When Ag2BaSnSe4 (001) with a TeO2 (100) overlayer is calculated with r²SCAN+rVV10 with HSE06 band edges, the barrier height for holes going from TeO2 to Ag2BaSnSe4 is -2.69 eV and the barrier height for electrons going from Ag2BaSnSe4 to TeO2 is 0.563 eV.
We ran r²SCAN+rVV10 on a Cu3Ge (100)/AlInP2 (100) [zincblende (110)] stack and found that its shortest film–substrate distance is 2.33 Å and its interface dipole (ID) is 0.257 eV.
We ran HSE06 + spin-orbit coupling on the junction between GaSb0.5P0.5 and Mg0.875Zn0.125S, strained to GaAs (110) and found that its barrier height for holes going from GaSb0.5P0.5 to Mg0.875Zn0.125S is 2.84 eV, its calculated bandgap of GaSb0.5P0.5 is 1.06 eV and its calculated bandgap of Mg0.875Zn0.125S is 4.22 eV.
We ran r²SCAN+rVV10 with HSE06 band edges on hexagonal CdSe (10-10) with a SrGeO3 (10-1) overlayer and found that its barrier height for holes going from SrGeO3 to CdSe is -2.11 eV and its barrier height for electrons going from CdSe to SrGeO3 is 1.70 eV.
When a ScAs (100)/TiAlN2 (001) [rock salt (100)] stack is calculated with r²SCAN+rVV10, the separation work is 1.37 J/m^2, the shortest film–substrate distance is 2.49 Å and the ΔΦ (ScAs relative to TiAlN2) is 2.68 eV.
We ran r²SCAN+rVV10 with HSE06 band edges on Cmcm YGe(001) on Cmc21 SrBi2Ta2O9(100) (remark: this method failed a lab check: a barrier's change between two metals on one substrate) and found that its electron injection barrier is 0.633 eV and its hole injection barrier is 3.10 eV.
We ran r²SCAN+rVV10 with HSE06 band edges on CoS2 (100) on top of AlGaAs2 (001) [zincblende (100)] (remark: this method failed a lab check: a barrier's change between two metals on one substrate) and found that its electron injection barrier is 1.33 eV and its hole injection barrier is 0.417 eV.
When ZrTe2 (0001) on top of tetragonal PbTiO3 (100) is calculated with r²SCAN+rVV10 with HSE06 band edges (remark: this method failed a lab check: a barrier's change between two metals on one substrate), the electron injection barrier is 1.79 eV and the hole injection barrier is 1.06 eV.
When a CoGe (100)/GaSe (0001) (P63/mmc) stack is calculated with r²SCAN+rVV10, the shortest film–substrate distance is 2.48 Å and the interface dipole (ID) is 0.448 eV.
We ran r²SCAN+rVV10 on a GeS (100)/LuPO4 (100) stack and found that its separation work is 0.335 J/m^2, its shortest film–substrate distance is 2.62 Å and its interface dipole (ID) is 0.0464 eV.
We ran r²SCAN+rVV10 on a CuGaSe2 (110)/BiAlO3 (11-20) stack and found that its shortest film–substrate distance is 1.86 Å.
When a Sn (110)/As2O5 (101) stack is calculated with r²SCAN+rVV10, the shortest film–substrate distance is 2.02 Å and the interface dipole (ID) is -1.44 eV.
We ran HSE06 + spin-orbit coupling on the junction between GaN and Ga0.5Al0.5N, strained to ZnO (0001) and found that its barrier height for electrons going from GaN to Ga0.5Al0.5N is 0.552 eV, its calculated bandgap of GaN is 3.04 eV and its calculated bandgap of Ga0.5Al0.5N is 3.86 eV.
We ran DFT-r2SCAN on the Si (100)–WGe2 interface and found that its areal energy density of the interface is 1.14 J/m^2.
When a MgO (100)/XeF2 (101) stack is calculated with r²SCAN+rVV10, the separation work is 0.388 J/m^2, the shortest film–substrate distance is 2.20 Å and the interface dipole (ID) is -0.00817 eV.
When the junction between Si and Ge0.8125Si0.1875, strained to Si0.6875Ge0.3125 (001) is calculated with HSE06 + spin-orbit coupling, the barrier height for electrons going from Si to Ge0.8125Si0.1875 is 0.495 eV, the barrier height for holes going from Si to Ge0.8125Si0.1875 is -0.690 eV, the calculated bandgap of Si is 0.918 eV and the calculated bandgap of Ge0.8125Si0.1875 is 0.723 eV.
We ran r²SCAN+rVV10 with HSE06 band edges on Fm-3m SrO(100) on P63mc InN(10-10) and found that its barrier height for holes going from SrO to InN is -1.13 eV and its barrier height for electrons going from InN to SrO is 2.96 eV.
When Hf (10-11) on top of As2Se3 (010), fit 2 is calculated with r²SCAN+rVV10 with HSE06 band edges (remark: this method failed a lab check: a barrier's change between two metals on one substrate), the electron injection barrier is 1.04 eV and the hole injection barrier is 0.929 eV.
We ran r²SCAN+rVV10 with HSE06 band edges on P-3m1 Nd2O2Se(0001) on I4/mmm Li2CN2(101) (remark: 4f levels left out) and found that its barrier height for holes going from Nd2O2Se to Li2CN2 is 0.824 eV and its barrier height for electrons going from Li2CN2 to Nd2O2Se is -1.11 eV.
We ran r²SCAN+rVV10 with HSE06 band edges on 1L-WTe2/1L-MoTe2 and found that its barrier height for electrons going from MoTe2 to WTe2 is 0.0901 eV.
When Au (110) on top of RbErS2 (10-14), fit 3 is calculated with r²SCAN+rVV10 with HSE06 band edges (remark: this method failed a lab check: a barrier's change between two metals on one substrate; 4f levels left out), the electron injection barrier is 1.28 eV and the hole injection barrier is 1.88 eV.
When C2/c VS4(11-1) on R-3m Cs2O(0001) is calculated with r²SCAN+rVV10 with HSE06 band edges, the barrier height for holes going from VS4 to Cs2O is -0.857 eV and the barrier height for electrons going from Cs2O to VS4 is -1.57 eV.
When Cmc21 WP2(010) on P-3m1 BaMg2P2(10-11), fit 2 is calculated with r²SCAN+rVV10, the shortest film–substrate distance is 2.21 Å and the interface dipole (ID) is 1.58 eV.
We ran DFT-r2SCAN on Fe5SiB2 (I4/mcm) and found that its shear modulus is 127 GPa and its Young's modulus E is 316 GPa.